2H-molybdenum(IV) telluride, point defect Zr_Mo
functional: r²SCAN+rVV10
remark: the spin is unsure
number of unpaired electrons in the 0 charge state: 2
number of unpaired electrons in the -1 charge state: 1
number of unpaired electrons in the -2 charge state: 0.0
m_loc(Zr), q = 0, PAW-sphere projection: 0.12 Bohr magnetons
m_loc(Zr), q = -1, PAW-sphere projection: 0.06 Bohr magnetons

amorphous SiCN:H dielectric whose H atomic fraction is 39% (represented by Si36N22C28H54), one Xe atom, at one cell's bottleneck, centred 2.03 Å from the nearest atom of the undisturbed glass, closest contact Xe to H 2.32 Å
functional: r²SCAN+rVV10
remark: the glass is a bond-switching model
length of the diffusive jump over the energy barrier: 5.5 Å
maximum host-atom displacement between the endpoints of the migration step: 3.0 Å
saddle-point energy of that single hop relative to its higher-energy endpoint (lower-precision settings): 0.72 eV
saddle-point energy of that single hop relative to its lower-energy endpoint (lower-precision settings): 1.32 eV

copper dialuminide (space group I4/mcm), bound He–vacancy pair, with the vacancy on the Cu site,, He next to 10 Al and 3 Cu, one Al atom moved from its own site to a site of Cu, including the vacancy's formation, He taken from He gas, removed Cu referred to the pure element
functional: r²SCAN+rVV10 on rescaled r²SCAN geometries
remark: not checked against measurements
solution energy E_sol excluding zero-point energy: 2.89 eV
heat of solution with the ZPE correction calculated in r2SCAN: 2.95 eV

gaseous GaCl2(SMe), name: dichloro(methanethiolato)gallium
functional: ωB97M-V//ωB97X-D3(BJ)
positive-ion energy change on relaxing from the neutral's geometry: -0.39 eV
anion energy change on optimisation from the neutral molecule's geometry: -1.43 eV

antipolar Pbca-HfO2 with 6.25% of the host cations replaced by titanium, clamped to the polar phase's (111) plane at -1% biaxial strain, in its own lowest orientation, one quasi-random Hf30Ti2O64 cell
functional: r²SCAN+rVV10
remark: not checked against measurements
energy relative to the polar orthorhombic Pca2_1 film: -22.1 meV per formula unit

amorphous SiO2 with 4.1 OH per nm², tetrakis(dimethylamido)titanium adsorbed on a full inhibitor layer of acetic acid (bound by AcOH + OH* → C2H3O2* + H2O; 3.4 per nm²), 1.45 nm² cell
functional: optB88-vdW//r²SCAN+rVV10
remark: not checked against measurements; one patch of a glass that a learned potential made; the slab has a lower form
adsorption energy of the intact molecule, negative when bound: -0.98 eV

a-InGaZnO4 at a low density of 5.24 g/cm³, In atom (bonded to 5 O at 2.05 to 2.23 Å), defect-free, quenched sample 2
functional: HSE06 on r²SCAN geometries
remark: such values missed their lab check, which had only other elements; a learned potential made the glass
QCC C_Q for In-115: 253 MHz

the reaction BH* → B* + H* on Mo(110) precovered with 8.0 O per nm², 1.12 nm² cell
functional: r²SCAN+rVV10//rev-vdW-DF2
remark: the same calculation in rev-vdW-DF2 missed its lab check on clean surfaces' barriers; the barrier may be too high, as the path starts above the reactants' lowest state
intrinsic activation energy of the surface step, from the adsorbed reactant: 0.46 eV
reverse reaction barrier with respect to separately adsorbed products: 0.49 eV
transition-state energy relative to that on the clean surface, both referenced to the gas phase: 0.62 eV